Calculated properties

transition-state theory on ωB97M-V//r2SCAN+rVV10 gives the reaction [C6H5O3P]H* + Hf(NMe2)4 → [C6H5O3P]Hf(NMe2)3* + HNMe2 (Hf(NMe2)4 = tetrakis(dimethylamido)hafnium) at a full inhibitor layer of phenylphosphonic acid (bound by PhPO3H2 + OH* → PC6H5O3* + H* + H2O; 3.3 per nm²), less one molecule per cell, on amorphous HfO2 with 6.7 OH per nm² (1.19 nm² cell, gas at 10 Pa) (remark: not checked against measurements; an upper limit; one patch of a glass that a learned potential made; the reference layer relaxed to a lower form; with estimated vibrations) a log10 of the fraction of impinging molecules that react at 250 °C of 0.0.